First-principles data

* Nb₂CuSb₃ in P-4m2, No. 115: rev-vdW-DF2 mean density of states in a window of roughly ±0.2 eV centred on E_F 0.603 states/eV per atom
* chromium diboride (CrB₂) in R-3m, No. 166, +2.4% biaxial strain in the (10-10) plane, other dimensions held: OFR2 mean density of states in a window of roughly ±0.2 eV centred on E_F 0.427 states/eV per atom, energy difference ΔE with respect to the unstrained lattice 19.98 meV atom⁻¹, mean in-plane normal stress in the tension-positive convention 16.47 GPa
* V4MnRu in P4/mmm, +4.5% shear strain between [100] and [001]: DFT-r2SCAN mean density of states in a window of roughly ±0.2 eV centred on E_F 0.562 states/eV per atom, energy difference ΔE with respect to the unstrained lattice 7.900 meV atom⁻¹, τ 4.417 GPa
* KAsTe₃ in Immm, No. 71: DFT-PBEsol mean density of states in a window of roughly ±0.2 eV centred on E_F 0.443 states/eV per atom
* Ir₂SrB₂ in Fddd, No. 70, +4.5% biaxial strain in the (001) plane, other dimensions held: DFT-PBEsol mean density of states in a window of roughly ±0.2 eV centred on E_F 0.211 states/eV per atom, energy difference ΔE with respect to the unstrained lattice 68.57 meV atom⁻¹, mean in-plane normal stress in the tension-positive convention 14.59 GPa
* Ta4Ru5Al in P4/mmm: vdW-DF-cx mean density of states in a window of roughly ±0.2 eV centred on E_F 0.756 states/eV per atom
* InAu₆Ge in I4/mmm, No. 139: vdW-DF-cx mean density of states in a window of roughly ±0.2 eV centred on E_F 0.314 states/eV per atom
* PtRh₂Lu₃ in P4/mmm, No. 123: WC (remark: doubtful) mean density of states in a window of roughly ±0.2 eV centred on E_F 0.424 states/eV per atom
* CdNi₃ in Pmm2, No. 25: DFT-r2SCAN mean density of states in a window of roughly ±0.2 eV centred on E_F 1.040 states/eV per atom, average Fermi velocity 2.607 10⁵ m/s, spin polarization P close to the Fermi level -63.27 %, maximum spin magnetic moment on a single atom 0.708 μ_B
* FeCl₂F₆ in R-3, No. 148: DFT-PBEsol mean density of states in a window of roughly ±0.2 eV centred on E_F 0.567 states/eV per atom, spin polarization P close to the Fermi level 93.66 %, maximum spin magnetic moment on a single atom 2.203 μ_B
* Al5Sc3 in Cmmm: DFT-HSE06 mean density of states in a window of roughly ±0.2 eV centred on E_F 0.387 states/eV per atom, G_H 59.19 GPa, E_Hill 143.8 GPa, polycrystalline Poisson's ratio ν (Hill average) 0.215, longitudinal sound velocity v_l (polycrystalline) 7.346 km s⁻¹, shear sound speed (polycrystalline) 4.426 km s⁻¹
* Ti2ZrSe2Te4 in P3m1: DFT-PBEsol mean density of states in a window of roughly ±0.2 eV centred on E_F 0.698 states/eV per atom